DFT results

Ca6Pd5Ag (space group Cmmm), (010) surface, 7.4 Å film by DFT-LDA (remark: doubtful) -> density of states within about 0.2 eV of the Fermi energy 0.331 states/eV per atom
HfZrPt<sub>12</sub>Ag<sub>2</sub> (space group I4/mmm, #139) by PET-OMat-S (machine-learned potential) -> bulk modulus K 204 GPa
CuBi, Sb substituting for Bi (11-fold site) in a sheet, 1 in 16 by optB88-vdW -> workfunction 3.91 eV
Sr2SbAsO6 (space group C2/m) by SevenNet-l3i5 (machine-learned potential) (remark: doubtful: the cell and its end members may not have kept one structure) -> formation energy referenced to the C2/m phases of SrSbO<sub>3</sub> and SrAsO<sub>3</sub> -10.87 meV per atom
Li2ReBr6 (space group P-31m) by rVV10 (remark: not the ground state) -> calculated VBM–CBM gap 0.81 eV
W<sub>2</sub>Mo, (101) thin film, roughly 12 Å in thickness, a {310} face of the cubic parent, outermost tungsten substituted with chromium by DFT (PBEsol) -> workfunction 4.16 eV
ordered MgIn<sub>0.8</sub>Al<sub>0.2</sub> (space group P4/mmm, #123) by DFT (r2SCAN) -> atomic volume 22.0 A^3/atom
Co<sub>2</sub>AlSi, (110) thin film, about 8 Å thick, orientation given in the ordered crystal's axes, with zinc in place of the outermost aluminum by HISS -> calculated VBM–CBM gap 0.00 eV